Nb3Zr5 (P4/mmm, No. 123) by r2SCAN+D3(BJ)-ATM -> V/N 21 Å^3/atom
IrMo2Si3 (P4/mmm, No. 123), under biaxial strain of +2% in the (110) plane by PBEsol -> V/N 14 Å^3/atom
PdTa (P4/nmm, No. 129), under biaxial strain of +1.5% in the (001) plane by PET-OMat-S (machine-learned potential) -> strain energy per atom 6.342 meV/atom, ⟨σ_∥⟩ (tension positive) 4.137 GPa
VNi2Zn (P4/mmm) by HSE06 -> C13 137.5 GPa, C33 276.9 GPa, C44 118.9 GPa, ν_H 0.297, polycrystalline P-wave velocity 6.051 km/s, speed of sound (shear waves, polycrystal) 3.249 km/s